rhombohedral NaZr2BiTe2 (#166), 3 GPa by HSE06 hybrid DFT => minimum optical phonon frequency ω_min at the Γ point (imaginary modes negative) 78.48 cm^-1
tetragonal HfThBr8 (#119), constrained to the HfThCl8 lattice by CAM-B3LYP+SOC => minimum optical phonon frequency ω_min at the Γ point (imaginary modes negative) -47.82 cm^-1
cubic NbCo2Sn by HISS => minimum optical phonon frequency ω_min at the Γ point (imaginary modes negative) 158.5 cm^-1
orthorhombic Mn2Co3Tl (#65) by DFT (PBEsol) => minimum optical phonon frequency ω_min at the Γ point (imaginary modes negative) 79.49 cm^-1
SrRu2O6 (P-31m), +0.75% shear strain between [1-100] and [0001] by DFT (PBEsol) => minimum optical phonon frequency ω_min at the Γ point (imaginary modes negative) 104.5 cm^-1
orthorhombic GaAl2P3 (#71) by GFN1-xTB (tight binding) => minimum optical phonon frequency ω_min at the Γ point (imaginary modes negative) 103.8 cm^-1
cubic TaCu3 (#221), constrained to the TaCo3 lattice by HSE12 => minimum optical phonon frequency ω_min at the Γ point (imaginary modes negative) 130.3 cm^-1
orthorhombic Cu2In (#63), ε_biax = +1.5% in the (001) plane, all other strains zero by DFT (PBEsol) => minimum optical phonon frequency ω_min at the Γ point (imaginary modes negative) 71.29 cm^-1
TaBS (R-3m) by rVV10 => minimum optical phonon frequency ω_min at the Γ point (imaginary modes negative) 105.1 cm^-1
CaWO4 (I41/a), at 12 GPa by PET-OMat-S (machine-learned potential) => minimum optical phonon frequency ω_min at the Γ point (imaginary modes negative) 43.76 cm^-1
rhombohedral RbBiIn2I6 (#146) by DFT (PBEsol) => minimum optical phonon frequency ω_min at the Γ point (imaginary modes negative) 22.89 cm^-1
hexagonal CsZnSb (#187) by PET-OMat-S+D3(BJ) (machine-learned potential) => minimum optical phonon frequency ω_min at the Γ point (imaginary modes negative) 55.21 cm^-1, isotropic average of the lattice thermal conductivity tensor at 300 K 2.029 W m⁻¹ K⁻¹, lattice thermal conductivity κ_⊥ (normal to c) at 300 K 2.495 W m⁻¹ K⁻¹, c-axis phonon thermal conductivity κ_ph at T = 300 K 1.098 W m⁻¹ K⁻¹, average κ_L at 300 K (isotopically pure) 2.062 W m⁻¹ K⁻¹
ZrRuSn (P-62m) by PET-OMat-S (machine-learned potential) => minimum optical phonon frequency ω_min at the Γ point (imaginary modes negative) 94.88 cm^-1
tetragonal IrPd (#123) by vdW-DF => minimum optical phonon frequency ω_min at the Γ point (imaginary modes negative) 133.4 cm^-1
monoclinic NbV2Mo3 (#12) by r2SCAN meta-GGA => minimum optical phonon frequency ω_min at the Γ point (imaginary modes negative) 183.2 cm^-1
orthorhombic SnGeSiN4 (#74) by PET-OMat-S (machine-learned potential) => minimum optical phonon frequency ω_min at the Γ point (imaginary modes negative) 96.42 cm^-1, isotropic average of the lattice thermal conductivity tensor at 300 K 18.49 W m⁻¹ K⁻¹, average κ_L at 300 K (isotopically pure) 19.34 W m⁻¹ K⁻¹
rhombohedral Y6BiO12 (#148), -1.5% (11-20) biaxial strain by MACE-MPA-0 (machine-learned potential) => minimum optical phonon frequency ω_min at the Γ point (imaginary modes negative) 107.1 cm^-1
orthorhombic ZnSiO3 (#38) by MACE-MPA-0 (machine-learned potential) => minimum optical phonon frequency ω_min at the Γ point (imaginary modes negative) 88.39 cm^-1
tetragonal BaCa3S4 (#123) by DFT (PBEsol) => minimum optical phonon frequency ω_min at the Γ point (imaginary modes negative) 59.67 cm^-1, orientationally averaged electronic relative permittivity ε_r,∞ 5.160, zero-frequency electronic refractive index (directional average) 2.272
orthorhombic WPd2 (#71) by DFT (PBEsol) => minimum optical phonon frequency ω_min at the Γ point (imaginary modes negative) 122.0 cm^-1, λ 0.365, electronic mean free path ℓ at 300 K 7.226 nm
rhombohedral Au2AgZn (#166) by DFT (PBEsol) => minimum optical phonon frequency ω_min at the Γ point (imaginary modes negative) 43.11 cm^-1, phonon contribution to the basal-plane electrical resistivity at 300 K 5.861 μΩ-cm, c-axis resistivity due to electron-phonon scattering at 300 K 4.535 μΩ-cm, λ 0.298, electronic mean free path ℓ at 300 K 19.40 nm
Li2MgBr4 (Cmmm) by r2SCAN meta-GGA => minimum optical phonon frequency ω_min at the Γ point (imaginary modes negative) 67.32 cm^-1
rhombohedral In3Al2P3As2 (#160), 1.5 GPa by HSE06 hybrid DFT => minimum optical phonon frequency ω_min at the Γ point (imaginary modes negative) 39.41 cm^-1
monoclinic Mg2Hf2AsP3 (#6), 3 GPa by DFT (PBEsol) => minimum optical phonon frequency ω_min at the Γ point (imaginary modes negative) 57.07 cm^-1
trigonal MgZn5Te6 (#156), -0.8% (10-10) biaxial strain by DFT (PBEsol) => minimum optical phonon frequency ω_min at the Γ point (imaginary modes negative) 21.87 cm^-1
rhombohedral Pb3Zn2SeTe4 (#160), constrained to the Hg3Zn2SeTe4 lattice by r2SCAN meta-GGA => minimum optical phonon frequency ω_min at the Γ point (imaginary modes negative) -35.66 cm^-1
orthorhombic Li2PdF3Cl (#38) by PET-MAD-S 1.6 (machine-learned potential) => minimum optical phonon frequency ω_min at the Γ point (imaginary modes negative) -96.46 cm^-1
hexagonal RbNbTe2 (#187) by r2SCAN meta-GGA => minimum optical phonon frequency ω_min at the Γ point (imaginary modes negative) 65.67 cm^-1, isotropic average of the lattice thermal conductivity tensor at 300 K 3.614 W m⁻¹ K⁻¹, lattice thermal conductivity κ_⊥ (normal to c) at 300 K 4.229 W m⁻¹ K⁻¹, c-axis phonon thermal conductivity κ_ph at T = 300 K 2.382 W m⁻¹ K⁻¹, average κ_L at 300 K (isotopically pure) 3.651 W m⁻¹ K⁻¹
orthorhombic Ti2VSi3 (#38), +1.6% (100) biaxial strain by DFT (PBEsol) => minimum optical phonon frequency ω_min at the Γ point (imaginary modes negative) 145.2 cm^-1
tetragonal LiAgGa2Te4 (#82) by Hartree-Fock => minimum optical phonon frequency ω_min at the Γ point (imaginary modes negative) 46.34 cm^-1
tetragonal SrTaIr (#129) by DFT (PBEsol) => minimum optical phonon frequency ω_min at the Γ point (imaginary modes negative) 78.50 cm^-1, phonon contribution to the basal-plane electrical resistivity at 300 K 12.38 μΩ-cm, c-axis resistivity due to electron-phonon scattering at 300 K 122.6 μΩ-cm, λ 0.233, electronic mean free path ℓ at 300 K 9.328 nm
rhombohedral SrPtH2 (#166) by DFT (PBEsol) => minimum optical phonon frequency ω_min at the Γ point (imaginary modes negative) 89.27 cm^-1